First-principles data

Nb2SeS3 [Cm] | rVV10 | cell volume per atom: 20.9 Å³ per atom
Mg2RuIn [Imm2] | r2SCAN-L | cell volume per atom: 17.6 Å³ per atom
B27 SiTi | DFT-PBEsol | cell volume per atom: 14.5 Å³ per atom
TaCuNi [P63/mmc] | PET-OMat-S (machine-learned potential) | cell volume per atom: 13.7 Å³ per atom
Cd2Hg2MgS5 [R3m] | DFT (LDA) | cell volume per atom: 24.1 Å³ per atom
Zr2TeSe [Imma] | HSE06+D3(BJ) | cell volume per atom: 21.2 Å³ per atom
As5Ta3 [Cmcm] | MS-B86bl | cell volume per atom: 18.6 Å³ per atom
F3OW [Cmcm] | optB88-vdW | cell volume per atom: 12.7 Å³ per atom